Computed values

YK2O6Br (Fm-3m); BLYP (remark: doubtful: the gap is so narrow that the bands may be crossed or inverted); calculated Eg: 0.11 eV
AlRu3Ti2 (P4/mmm); MS-B86bl; calculated Eg: 0.00 eV
GaCuPt2 (Cmmm); rev-vdW-DF2; calculated Eg: 0.00 eV
Zn2CdCu3Te6 (P3m1); PBEsol+DMFT; calculated Eg: 0.00 eV
ordered In0.75Al0.25P0.75As0.25 (Amm2), -2.4% biaxial strain parallel to (010); HSE; calculated Eg: 1.63 eV
PbPdF6 (R-3); HSE12s (remark: doubtful: it relaxed to a cell whose proportions differ from the given one's by over 8%); calculated Eg: 3.50 eV
Ag4Au2TaNbS8 (P-4m2), -3% biaxial strain in the (001) plane, other dimensions held; r2SCAN+SOC; calculated Eg: 1.53 eV
RuNO2F6 (Cmmm), P = 6 GPa; r2SCANh; calculated Eg: 3.01 eV
Pt2PdCu3 (P4/mmm); HISS; calculated Eg: 0.00 eV
Al2Ir6B (Fm-3m); HSEsol+SOC; calculated Eg: 0.00 eV
Sn2VS6 (R-3), in the unit cell of ZrSn2S6; HSE06+D3(BJ); calculated Eg: 0.00 eV
Mo2Nb (Cmmm); HSE; calculated Eg: 0.00 eV
CdAuCs2I (P4/nmm), P = 8 GPa; PBEsol+D3; calculated Eg: 0.00 eV
Sr2TlIO6 (R3); HSE; calculated Eg: 3.62 eV
NaO2Cl (C2/c), uniaxial ε_[001] = +1%, ε⊥ = 0; GGA-PBEsol; calculated Eg: 2.37 eV
Nb3VO10 (Pm); rVV10; calculated Eg: 1.58 eV
ordered CdMnSe0.5Te1.5 (P3m1); HSE03 (remark: not the ground state); calculated Eg: 1.25 eV
GaAlCdSe3Te (P1), +1.5% biaxial strain parallel to (100); SOGGA; calculated Eg: 1.53 eV
ordered YAs0.75Sb0.25 (Cmmm), in the unit cell of Sc4As3Sb; HSE; calculated Eg: 0.00 eV
GaAlSrB2O7 (R3), +1.5% biaxial strain parallel to (0001); HSE; calculated Eg: 6.03 eV
ReO3-type ScF3; LDA; calculated Eg: 6.36 eV
In4AuAg (P4/mmm), in the unit cell of NiAuIn4; HSE; calculated Eg: 0.00 eV
CuV2CS2 (P3m1); HSE12s; calculated Eg: 0.00 eV
Hg4PbSe5 (I-4m2); PBEsol+D3(BJ); calculated Eg: 0.00 eV